We ran DFT-HSE06 on HgPuH2Cl8 (P-1) and found that its computed Eg (direct) is 2.48 eV.

When CeS2I2 (P-1) is calculated with DFT-HSE06, the computed Eg (direct) is 1.68 eV, the computed electronic band gap Eg with SOC included is 1.57 eV and the computed direct band gap with SOC is 1.60 eV.

When C14H12CuN6NiO2 (C2/c) is calculated with DFT-HSE06, the computed Eg (direct) is 3.86 eV.

We ran DFT-HSE06 on TlInCr2O8 (C2/m) and found that its computed Eg (direct) is 3.54 eV, its computed electronic band gap Eg with SOC included is 3.41 eV and its computed direct band gap with SOC is 3.53 eV.

We ran GW (G0W0 from r2SCAN) on InSbSe (Pm) and found that its computed Eg (direct) is 1.89 eV, its quasiparticle renormalization factor Z at the VBM is 0.77, its Z_CBM is 0.79, its computed electronic band gap Eg with SOC included is 1.57 eV and its computed direct band gap with SOC is 1.83 eV.

Measurements on CdSc2S4 (Fd-3m) find a band gap of 2.3 eV (spinel). When spinel CdSc2S4 is calculated with DFT-HSE06, the computed Eg (direct) is 1.97 eV and the computed electronic band gap Eg with SOC included is 1.94 eV.

We ran DFT-HSE06 on Ra3SrTe4 (Cmmm) and found that its computed Eg (direct) is 2.50 eV, its computed electronic band gap Eg with SOC included is 2.16 eV and its computed direct band gap with SOC is 2.17 eV.

We ran DFT-HSE06 on Mg2Al2Te2Se3 (P-3m1) and found that its computed Eg (direct) is 2.97 eV, its computed electronic band gap Eg with SOC included is 2.41 eV and its computed direct band gap with SOC is 2.93 eV.

We ran DFT-HSE06 on RaLaNiRuO6 (I-4) and found that its computed Eg (direct) is 2.54 eV.

We ran DFT-HSE06 on Tl2YbP4O12 (I-4) and found that its computed Eg (direct) is 1.67 eV, its computed electronic band gap Eg with SOC included is 0.73 eV and its computed direct band gap with SOC is 0.73 eV.

Experiment gives Cu2S (phase not stated) a band gap of 1.2 eV (0 K). Experiment gives Cu2S (γ) a smallest direct gap of 1.83 eV (film, 300 K, transmission and reflection). We ran DFT-HSE06 on Cu2S (dicopper sulfide) (Pn-3m) and found that its computed Eg (direct) is 2.65 eV and its computed electronic band gap Eg with SOC included is 2.57 eV.

When Ni2HfSnO6 (R3) is calculated with DFT-HSE06, the computed Eg (direct) is 4.61 eV and the computed electronic band gap Eg with SOC included is 4.54 eV.

When LiSrSbS3 (P21/c) is calculated with DFT-r2SCAN, the computed Eg (direct) is 2.09 eV and the computed electronic band gap Eg with SOC included is 2.03 eV.

When K2AsH (Cmcm) is calculated with DFT-HSE06, the computed Eg (direct) is 1.90 eV and the computed electronic band gap Eg with SOC included is 1.90 eV.

We ran DFT-HSE06 on Fr2UCl6 (P-3m1) and found that its computed Eg (direct) is 3.28 eV.

When Ga3O3N (R-3m) is calculated with DFT-HSE06, the computed Eg (direct) is 3.43 eV and the computed electronic band gap Eg with SOC included is 3.43 eV.